Simulation summary

With rSCAN, we obtain for Zr3FeO [#221] (remark: not the ground state) a net magnetic moment of 0.5 μB per atom.
With HISS+SOC, we obtain for Ta4CN3 [Pm] a calculated band gap of 0.0 eV.
With mBEEF, we obtain for GaAlPBi [P-4m2] (remark: doubtful: the gap is so narrow that the bands may be crossed or inverted) a calculated smallest direct gap of 0.075 eV.
Calculations on NaCaCdSb [#216] (on the lattice of NaCaCdBi) with HSE yield a mean distance to the nearest neighbour of 3.345 Å and a mean distance from the Sb site to its 8 nearest neighbours of 3.345 Å.
Calculations on Pb7HgTe8 [Pmmm] with PET-OMAD-S (machine-learned potential) yield a formation energy of -0.3 eV per atom.
Calculations on AuGaTe2 [I-42d] (on the lattice of AuAlTe2) with rev-vdW-DF2 (remark: without LO-TO splitting) yield a highest zone-center phonon frequency of 184 cm⁻¹.
With GGA-PBEsol, we obtain for Mn3FeB4 [Pm] a formation energy of -0.5 eV per atom.
Calculations on Li3PTe4 [#215] with GGA-PBEsol (remark: doubtful) yield a static dielectric constant of 5.